Calculated properties

the reaction Al(N(CH3)2)3F* → Al(N(CH3)2)3* + F* on Al-terminated Al3Ta(110) by optB88-vdW//rev-vdW-DF2 (remark: the same calculation in rev-vdW-DF2 missed its lab check) → activation barrier from the adsorbed reactant 0.59 eV
reaction Ni(CH2CHCH2)(Cp)* → Ni(CH2CHCH)(Cp)* + H* on Ni-terminated δ-Ni2Si(100) (axes b < a < c) by rev-vdW-DF2 (remark: this method missed its lab check) → activation barrier from the adsorbed reactant 0.45 eV, energy of the transition state relative to the gas-phase reactant -2.80 eV
the reaction RhH* → Rh* + H* on Al/Rh-terminated RhAl(110) by r2SCAN+rVV10//rev-vdW-DF2 (remark: the same calculation in rev-vdW-DF2 missed its lab check) → activation barrier from the adsorbed reactant 0.11 eV
loss of one H atom from adsorbed (CH₃)₃CN to the surface, forming CH₃C(CH₂)(CH₃)N* and H*, on Si-terminated WSi₂(112) in the tetragonal phase by r2SCAN+rVV10//rev-vdW-DF2 (remark: the same calculation in rev-vdW-DF2 missed its lab check) → activation barrier from the adsorbed reactant 1.56 eV
reaction Al(N(CH3)2)(Me-amd)* → Al(N(CH3)2)* + Me-amd* on Al-terminated θ-CuAl2(001), Me-amd: N,N'-dimethylacetamidinate by optB88-vdW//rev-vdW-DF2 (remark: the same calculation in rev-vdW-DF2 missed its lab check) → activation barrier from the adsorbed reactant 0.73 eV
*Mo(NH)F₅ → *Mo(HF)NF₄ on β-Mo₂N(001) (Mo/N termination) by optB88-vdW//rev-vdW-DF2 (remark: the same calculation in rev-vdW-DF2 missed its lab check; a lower path, on which other bonds change too, may exist) → activation barrier from the adsorbed reactant 1.33 eV
reaction cyclo[CH(Si)CHCHCHCH]* → (Cp)* + Si* on Si-terminated C49-TiSi2(021) (axes a < c < b) by optB88-vdW//rev-vdW-DF2 (remark: the same calculation in rev-vdW-DF2 missed its lab check) → activation barrier from the adsorbed reactant 0.63 eV
reaction Cu(Me-amd)* → Cu(CH3NC(CH3)NCH2)* + H* on Cu(111), Me-amd: N,N'-dimethylacetamidinate by optB88-vdW//rev-vdW-DF2 (remark: the same calculation in rev-vdW-DF2 missed its lab check) → activation barrier from the adsorbed reactant 1.06 eV, energy of the transition state relative to the gas-phase reactant -2.03 eV
C2* → 2 C* on the Co/Si-terminated CoSi(100) surface by r2SCAN+rVV10//rev-vdW-DF2 (remark: the same calculation in rev-vdW-DF2 missed its lab check; the surface itself rearranges; the slab's lower magnetic state isn't used) → activation barrier from the adsorbed reactant 2.37 eV
the reaction CHOH* → CH* + OH* on Ni/Si-terminated NiSi(010) (axes b < a < c) by optB88-vdW//rev-vdW-DF2 (remark: the same calculation in rev-vdW-DF2 missed its lab check) → activation barrier from the adsorbed reactant 0.30 eV
cyclo[CH(SiCl₂)CHCHCHCH]* → C5H5* + SiCl₂* on the Si-terminated PtSi(011) surface (b < a < c) by optB88-vdW//rev-vdW-DF2 (remark: the same calculation in rev-vdW-DF2 missed its lab check) → activation barrier from the adsorbed reactant 1.47 eV
elementary step CH₃N(C)CH₂C(CH)O* + * → CH₃N(C)CH₂CO* + CH* on Ni(111) by rev-vdW-DF2 (remark: this method missed its lab check) → activation barrier from the adsorbed reactant 0.69 eV
the reaction CH3CHCH* → CH3CCH* + H* on Ru(10-11) by RPBE//rev-vdW-DF2 → activation barrier from the adsorbed reactant 0.32 eV
reaction RhO(EtCp)* → RhO* + (EtCp)* on Rh(111) by RPBE//rev-vdW-DF2 (remark: DFT didn't follow the whole path) → activation barrier from the adsorbed reactant 1.63 eV
reaction Ir(Me-amd)(CO)2* → Ir(Me-amd)(CO)* + CO* on Al/Ir-terminated IrAl(110), Me-amd: N,N'-dimethylacetamidinate by RPBE//rev-vdW-DF2 → activation barrier from the adsorbed reactant 0.01 eV, energy of the transition state relative to the gas-phase reactant -0.92 eV
surface reaction CpH(ads) → Cp(ads) + H(ads) on NiAl(110) with Al/Ni termination by RPBE//rev-vdW-DF2 (remark: the reactant is unbound in this method, so this means little) → activation barrier from the adsorbed reactant 0.48 eV